Within r²SCAN+rVV10, MgRuGe in Pnma is found to have an incompressibility of 136 GPa.
Within the study of doping limits (r²SCAN, against HSE06's band edges), lithium indium oxide in R3̄m is found to have an n-type Fermi-level limit below EC of 0.34 eV, a lowest Fermi level attainable by p-type doping, referenced to the VBM of 1.86 eV and a doping limit (lesser of n-type and p-type) of 0.34 eV.
KV3O7 in Pmmn was studied in r²SCAN, where its mean atomic volume equals 14.5 Å^3/atom.
Within r²SCAN, Zr₈ON₂ in C2/m is found to have a total magnetic moment per atom of 0.00 μ_B/atom.